## Pca2₁ ZrO2 with 12.5% Sc on cation sites, compensated by vacancies on 3.12% of O sites, (001) epitaxial film, +2% biaxial strain, alloy modeled by one Zr28Sc4O62 SQS
GGA-PBEsol results
remark: not checked against measurements
average low-frequency dielectric constant at constant strain: 31.1
film k value (static, out-of-plane, fixed strain): 37.4
ε_∞ (mean): 5.37
static dielectric constant for E ∥ a (long axis), clamped cell: 23.5
constant-strain static dielectric constant, b-axis component: 32.4
clamped static relative permittivity along the polar axis c: 37.4

## W vacancy near the amorphous HfO2/monolayer WSe2 interface, z = 3.2 Å into the ML WSe2 from interface 2, site with 6 Se nearest neighbours
HSE06+D3(BJ) results
remark: one site in one model
net spin moment, q = +1: 1 Bohr magnetons
shortest Se-Se distance across the vacancy in charge state +1: 3.09 angstrom
maximum Hirshfeld spin moment on a single atom (Se), charge state +1: 0.53 Bohr magnetons

## hydrogenated amorphous silicon (a-Si:H) containing 10% hydrogen (H12Si108 supercell), reaction Si-Si + H2S → Si-SH + H-Si of one molecule with one Si-Si bond, scission of a representative 2.41 Å Si–Si bond, attacked end attached to 4 Si, leaving end to 4 Si at 90°, 107° and 118° relative to the scissile bond
rev-vdW-DF2 on r2SCAN+rVV10 geometries results
remark: barely checked against measurements; a learned potential made the glass; some cells of the glass have a lower form; probably about 0.2 eV too low, to judge by coupled cluster on molecules
transition state energy E_TS (referenced to the free gas and pristine glass): 1.43 eV

## HfSiO4 (I4_1/amd, tetragonal), Y-B pair (Y_Hf–B_Si), charge -1, spin 1/2, about Cs symmetry, nucleus: Si with 4 O at 1.62 to 1.63 Å, 4.84 Å from the atom with the most spin
HSE results
remark: the isotropic part lacks core polarization
²⁹Si Fermi contact term: 1.03 MHz
²⁹Si anisotropic hyperfine parameter b (with A∥ = a + 2b): -0.33 MHz